DFT results

According to r²SCAN, PrMgZn4 (F-43m) (remark: 4f moments left out) has a total magnetic moment per atom of 0.00 μB/atom.
According to r²SCAN, Ga$_{4}$SeS$_{5}$ (Pmm2) has an ion-clamped dielectric constant (r²SCAN) of 5.81.